At the GGA-PBEsol level, Nb₂LiCsSe₆ (R32) shows a mean atomic volume of 24.3 A^3/atom.
At the GGA-PBE level, Zr₂SnCaO₆ (P4/mmm) shows a mean atomic volume of 14.4 A^3/atom.